H-terminated Si0.5Ge0.5(100)-(2×1) (one H per dimer atom) after addition of 1.6 HF per nm², recoil ejection of SiF2 from the surface, kick along the outward normal to the group SiF2 as a whole, which has 1 Si-Si and 1 Si-Ge bonds to the surface and whose Si lies 1.45 Å below the highest atom, 1.22 nm² cell at 0 K, one trajectory after a recoil of 4.909 eV
functional: r2SCAN molecular dynamics
magnetic moment within the SiF2's atomic spheres (at 14.8 fs): 0.00 μB
magnetic moment within the SiF2's atomic spheres (at 29.8 fs): 0.00 μB
magnetic moment within the SiF2's atomic spheres (at 52.3 fs): 0.00 μB
magnetic moment within the SiF2's atomic spheres (at 107.8 fs): 0.00 μB
magnetic moment within the SiF2's atomic spheres (at 236.8 fs): 0.01 μB
magnetic moment within the SiF2's atomic spheres (at 341.8 fs): 0.00 μB